Calculated properties

Calculations on Gd2Ag2In [P4/mbm] with r²SCAN yield a volume of 24.4 Å³ per atom.
With GGA-PBEsol, we obtain for HgAl<sub>4</sub>As<sub>4</sub>S [No. 160] a volume of 23.3 Å³ per atom.